Simulation summary

* AgCuSnTe3 (P21/m): r2SCAN+rVV10 E_form -0.1 eV/atom
* Rh2Se3 (R-3): r2SCAN+rVV10 E_form -0.5 eV/atom
* Cd31NbTe24Se8 (Cmm2): r2SCAN+rVV10 average volume per atom 33 Å³/atom
* (0001)-oriented Al2RhZn surface (P-3m1), sites: 2: RPA, on RPBE's structures RPA adsorption energy of CO -0.22 eV
* AlB17Mg12O39 (I-4): r2SCAN magnetization M 0.0 μB per atom
* Ca3MoO6 (P21/c): r2SCAN+rVV10 average volume per atom 13 Å³/atom
* cubic HfMo2O8 (P213): HSE06 calculated direct gap E_g^dir 5.09 eV, calculated energy gap including spin-orbit interaction 4.99 eV
* (0001)-oriented HNpO surface (R-3m): RPBE DFT-RPBE adsorption energy E_ads of H 0.29 eV
* Al8Ni6Pt4TiZn (I4/mmm): r2SCAN mass per unit volume 9.44 g/cc, energy relative to the most stable decomposition products 37 meV atom⁻¹, E_coh 5.05 eV/atom, density of states at the Fermi level 0.36 per eV per atom
* (001)-oriented CuMg2O3 surface (P4/nmm): r2SCAN+U+rVV10 specific surface energy 0.6 J/m2
* Co3Mo2Si Laves phase: r2SCAN (remark: the magnetic order is undecided) magnetization M 0.1 μB per atom
* (10-10)-oriented Ag3In surface (P63/mmc), slab: large: the study of adsorption in BEEF-vdW (on RPBE's structures) BEEF-vdW ensemble uncertainty in the S adsorption energy 0.15 eV
* (001)-oriented brannerite-type MgO6V2 surface (C2/m): r2SCAN VBM depth below vacuum 7.4 eV
* Ag2ZnSiS4 (I-4), face: (0 0 1): r2SCAN+rVV10 surface energy of the most stable (001) termination 0.59 J/m2, (001) work function for the energetically most favorable termination 5.97 eV
* Ta4WGe3 (I4/mcm), (110) surface: r2SCAN specific surface energy 2.1 J/m2
* Ba2Ge3KSbSe (C2/m): HSE06 calculated direct gap E_g^dir 1.26 eV, calculated energy gap including spin-orbit interaction 1.18 eV
* AgAlMg2Te4 (I-42m): r2SCAN+rVV10 E_form -0.7 eV/atom
* AlLaO6SrTi (R3): QSGW with the vertex quasiparticle band gap from QSGW including vertex corrections 5.63 eV, minimum direct band gap from QSGW with vertex corrections 5.66 eV
* AlGa2Ni3 (P-3m1): r2SCAN bulk modulus B_0 178 GPa
* L10 CoNi (P4/mmm), interstitial hydrogen (H(i)): r2SCAN single-atom hydrogen binding energy in the host -0.23 eV, lattice volume expansion due to a single hydrogen interstitial 2.5 Å3, ΔM_tot of the cell on adding one H atom -0.18 μ_B, drop in the cell's total magnetization with one H atom added 0.18 μ_B
* SrLaMg2O3F3 (Pmc21): HSE06 calculated energy band gap 6.2 eV
* Sr3CaZrO6 (R-3c), (21-31) surface: r2SCAN specific surface energy 1.1 J/m2
* RuTeZr (Pnma): r2SCAN mass per unit volume 9.38 g/cc, energy relative to the most stable decomposition products 257 meV atom⁻¹, E_coh 5.32 eV/atom, density of states at the Fermi level 0.19 per eV per atom
* PbCdTeO6 (P321): r2SCAN mass per unit volume 7.69 g/cc, energy relative to the most stable decomposition products 11 meV atom⁻¹, E_coh 3.70 eV/atom